| compound | system | method | remark | result |
|---|---|---|---|---|
| hydroxylated anatase TiO2(001), with 4.7 terminal OH per nm² | C atom (in C8H25HfN4; bonded to 3 H and N; one of 8 alike) of reacted Hf(NMe2)4 (turned into C8H25HfN4 (with H from the slab, on O and Ti)), coverage 0.78 per nm² | r²SCAN+rVV10 | the real surface's full reconstruction is left out; other products may be lower | d_min(C–H) 1.09 Å; longest C-H bond distance 1.10 Å; C–N bond length 1.45 Å; vertical offset Δz from the highest non-H atom of the pre-adsorption surface 1.5 Å |
| amorphous In-Ga-Zn oxide (In:Ga:Zn = 1:4:1) | O atom (neighbours Ga at 1.87 Å (which has 4 O), Ga at 1.87 Å (3 O), Ga at 2.13 Å (5 O), In at 2.56 Å (6 O); 2.9 Å from the defect) at an O vacancy (charge +1; the missing O was bonded to 3 Ga and 1 Zn; nearest metals Ga at 1.7 Å, Ga at 2.0 Å, Ga at 2.4 Å, Zn at 2.6 Å and Ga at 3.6 Å) | r²SCAN | a learned potential made the glass; this form is never the stable one in HSE06 | local s spin magnetization inside the PAW sphere 0.003 electrons; spin-up minus spin-down p occupancy of the atom's PAW sphere 0.053 electrons |
| amorphous mixed oxide of indium, gallium and zinc in the atomic proportions 1:3:2 | In atom (with a share of the trapped electrons; neighbours O at 2.07, 2.18, 2.26 and 2.29 Å; nearest metal Ga at 2.70 Å; 1.71 Å from the defect) at an O vacancy (charge 0; the missing O was bonded to 2 In and 1 Ga; nearest metals Ga at 1.6 Å, In at 1.7 Å, In at 2.2 Å, Zn at 2.7 Å and Ga at 2.7 Å) | LAK on r²SCAN geometries | such values missed their lab check, which had only other elements; a learned potential made the glass | C_Q(¹¹⁵In) 389 MHz; asymmetry parameter of the nuclear quadrupole interaction 0.30 |
| gas-phase reaction VPhCl3 → VCl3 + Ph | - | a collision-limit estimate on ωB97M(2)//PBE0-D3(BJ) | not checked against measurements | upper bound on log10(k∞/s⁻¹) at 200 °C -7.5; upper bound on log10(k∞/s⁻¹) at 300 °C -3.0; upper bound on log10(k∞/s⁻¹) at 400 °C 0.3 |